Task: estimate the B2GP-PLYP-D3(BJ)//ωB97X-D3(BJ) result for dissociative electron attachment to gas-phase ZrCl2 yielding ZrCl⁻ + Cl (remark: not checked against measurements; spin-contaminated).
Answer: thermochemical reaction threshold ΔE(0 K) 4.37 eV